First-principles data

compound & space group & method & result \\
\hline
HgSb2S4 & C2/m & r2SCAN+rVV10 & volume 25.0 Å³ per atom \\
CoV$_2$O$_6$ & C2/c & r2SCAN+U & other spins edge below the valence band top 0.34 eV; other spins edge above the conduction band bottom 0.03 eV \\
Ag2GeSe2S & Cmc21 & r2SCAN+rVV10 & hole mass (along a) 0.54 m_e; hole mass (along c) 1.6 m_e; hole mass (along b) 2.5 m_e \\
GeV$_2$O$_6$ & P-1 & HSE & calculated band gap 1.91 eV \\